Calculated properties

1. am-Ga2O3, Ga atom (neighbours O at 1.85, 1.85, 1.87 and 1.88 Å; nearest metal Ga at 2.85 Å; 2.23 Å from the defect) at an O vacancy (charge +2; the missing O was bonded to 3 Ga; nearest metals Ga at 2.2 Å, Ga at 2.5 Å, Ga at 2.5 Å, Ga at 3.0 Å and Ga at 3.6 Å): LAK on r2SCAN geometries (remark: such values missed their lab check; a learned potential made the glass) quadrupole coupling C_Q of ⁷¹Ga 17.7 MHz, field-gradient asymmetry η 0.77
2. a-InGaZnO4 (low density, 4.75 g/cc), Ga atom (bonded to 4 O; 3.39 Å from the defect) at an O vacancy holding two H (charge 0; as two H on metals; the missing O was bonded to 1 In and 3 Zn; nearest metals Zn at 1.8 Å, In at 1.9 Å, Zn at 2.0 Å, Zn at 3.2 Å and Zn at 3.2 Å): LAK on r2SCAN geometries (remark: such values missed their lab check; a learned potential made the glass; includes a lasting rearrangement of the glass) quadrupole coupling C_Q of ⁷¹Ga 15.2 MHz
3. amorphous Ga-Zn oxide (Ga:Zn = 1:5), Ga atom (bonded to 4 O at 1.82 to 1.88 Å) (the higher in coupling of 2 such), defect-free, quenched sample 7: HSE06 on r2SCAN geometries (remark: such values missed their lab check; a learned potential made the glass) quadrupole coupling C_Q of ⁷¹Ga 14.1 MHz
4. Ga-Zn-O in the amorphous phase (Ga:Zn at. ratio 2:1), Ga atom (bonded to 4 O; 3.10 Å from the defect) at interstitial H (charge -1; as H on metal; nearest metals Ga at 1.6 Å, Ga at 2.0 Å, Ga at 2.5 Å, Ga at 3.1 Å and Zn at 3.4 Å): LAK on r2SCAN geometries (remark: such values missed their lab check; a learned potential made the glass; usually not the lowest form at this charge) quadrupole coupling C_Q of ⁷¹Ga -13.2 MHz
5. In-Ga-O in the amorphous phase (In:Ga at. ratio 1:2), Ga atom (bonded to 4 O; 2.69 Å from the defect) at interstitial H (charge -1; as H on metal; nearest metals In at 1.8 Å, In at 2.0 Å, Ga at 2.7 Å, Ga at 2.9 Å and Ga at 3.0 Å): r²SCAN (remark: such values missed their lab check; a learned potential made the glass; usually not the lowest form at this charge) quadrupole coupling C_Q of ⁷¹Ga -15.7 MHz, field-gradient asymmetry η 0.72
6. In-Ga-O in the amorphous phase (In:Ga at. ratio 1:5), Ga atom (neighbours O at 1.88, 1.90, 1.94, 1.95 and 1.96 Å; nearest metal Ga at 2.91 Å; 2.62 Å from the defect) at interstitial H (charge +1; as a hydroxyl; nearest metals Ga at 2.3 Å, Ga at 2.5 Å, Ga at 2.6 Å, Ga at 2.7 Å and Ga at 2.9 Å): HSE06 on r2SCAN geometries (remark: such values missed their lab check; a learned potential made the glass) quadrupole coupling C_Q of ⁷¹Ga 21.1 MHz, field-gradient asymmetry η 0.34
7. non-crystalline In–Ga–Zn oxide with [In]:[Ga]:[Zn] = 1:3:2, Ga atom (bonded to 5 O; 3.63 Å from the defect) at an O vacancy with one H 2.1 Å away (charge -1; as H on metal; the missing O was bonded to 1 In, 1 Ga and 1 Zn; the metals nearest to the vacant site are Zn at 1.5 Å, Ga at 1.6 Å, In at 2.4 Å, Ga at 3.1 Å and Zn at 3.3 Å): HSE06 on r2SCAN geometries (remark: such values missed their lab check; a learned potential made the glass; the structure isn't a minimum in HSE06; metals trap two of the electrons, and in HSE06 such forms are almost never as stable as charge +1) quadrupole coupling C_Q of ⁷¹Ga -24.3 MHz
8. amorphous In-Ga-Zn oxide (In:Ga:Zn = 2:1:3), Ga atom (bonded to 4 O; 3.76 Å from the defect) at an O vacancy (charge 0; the missing O was bonded to 2 In and 2 Zn; nearest metals In at 1.3 Å, Zn at 2.1 Å, In at 2.4 Å, Zn at 3.1 Å and Zn at 3.1 Å): r²SCAN (remark: such values missed their lab check; a learned potential made the glass; the sign means little, as η is near 1) quadrupole coupling C_Q of ⁷¹Ga -10.6 MHz, field-gradient asymmetry η 0.99